Simulation summary

- Ca2SbBr in R-3m, rhombohedral: PET-OMAD-S (machine-learned potential) volume 30.6 Å³/atom
- zircon-type yttrium orthovanadate: vdW-DF-cx (remark: doubtful: it includes the strain energy of another functional's geometry) formation energy -3.25 eV/atom
- Al2ZnSc3 in P4/mmm, tetragonal: DFT-PBEsol volume 18.5 Å³/atom
- Cu3CdPd2 in P4/mmm, tetragonal: BEEF-vdW density of states within about 0.2 eV of the Fermi level 0.304 states/eV per atom